Simulation summary

compound	space group	system	functional	result
CaCu<sub>2</sub>As<sub>2</sub>	P-3m1, #164	on the lattice of CaMn2As2	HSE06 hybrid DFT	average DOS within approximately ±0.2 eV of the Fermi level 0.610 states/eV per atom
Zr<sub>2</sub>TiN	Immm, #71	-	DFT (PBEsol)	average DOS within approximately ±0.2 eV of the Fermi level 0.764 states/eV per atom; mean Fermi speed 2.934 10⁵ m/s; Voigt–Reuss–Hill shear modulus 70.55 GPa; Hill-averaged Young's modulus 182.8 GPa; Drude plasma energy ħω_p averaged over directions 3.715 eV; bulk resistivity × MFP, directional mean 13.31 10⁻¹⁶ Ω m²
Cd<sub>3</sub>Zr	P4/mmm, #123	-	rSCAN	average DOS within approximately ±0.2 eV of the Fermi level 0.443 states/eV per atom; mean Fermi speed 6.783 10⁵ m/s
LaNi	R-3m, #166	-	MS-PBEl	average DOS within approximately ±0.2 eV of the Fermi level 1.150 states/eV per atom; mean Fermi speed 2.590 10⁵ m/s